r2SCAN gives the point defect W_Ga in ZB gallium arsenide (global-minimum configuration found for each charge state) a triply degenerate eigenvalue of the elastic dipole tensor (q = +1, EF = Ev, > 0 for dilatation of the crystal) of 2.5 eV.
HSE06 gives Fe on Zn's site in zinc-blende ZnSe (F-43m) (in its lowest form at each charge) (remark: not checked against measurements) a triply degenerate eigenvalue of the elastic dipole tensor (q = +1, EF = Ev, > 0 for dilatation of the crystal) of 1.4 eV.
r2SCAN gives the point defect Gaᵢ in ZB indium phosphide (most stable configuration on the diffusion path) (remark: this method missed its lab check) a triply degenerate eigenvalue of the elastic dipole tensor (q = +1, EF = Ev, > 0 for dilatation of the crystal) of 9.2 eV.
HSE06 predicts that the point defect Mgᵢ in zincblende zinc sulfide (F-43m, #216) (most stable configuration on the diffusion path) (remark: a rival form or path lies close; not checked against measurements) has a triply degenerate eigenvalue of the elastic dipole tensor (q = +2, EF = Ev, > 0 for dilatation of the crystal) of 12.3 eV.
DD-r2SCAN gives the point defect Zr_Ga in zincblende gallium phosphide (global-minimum configuration found for each charge state) (remark: not checked against measurements) a triply degenerate eigenvalue of the elastic dipole tensor (q = -1, EF = Ev, > 0 for dilatation of the crystal) of 7.3 eV.
DD-r2SCAN predicts that the point defect Ge_B in cubic boron arsenide (global-minimum configuration found for each charge state) (remark: not checked against measurements) has a diagonal component of the isotropic elastic dipole tensor, P11 = P22 = P33 (charge state 0, positive for lattice expansion) of 14.1 eV.
r2SCAN gives the point defect Ruᵢ in zincblende aluminum arsenide (F-43m, #216) (most stable configuration on the diffusion path) (remark: not checked against measurements) a diagonal component of the isotropic elastic dipole tensor, P11 = P22 = P33 (charge state 0, positive for lattice expansion) of 2.9 eV.
RPBE predicts that Ni on Fe's site in bcc Fe (Im-3m) (remark: this method missed its lab check) has an isotropic elastic dipole (positive for lattice expansion) of 3.9 eV.
DD-r2SCAN gives the point defect Mg_B in BN (boron nitride) (F-43m, #216) (global-minimum configuration found for each charge state) (remark: not checked against measurements) a triply degenerate eigenvalue of the elastic dipole tensor (q = -1, EF = Ev, > 0 for dilatation of the crystal) of 25.9 eV.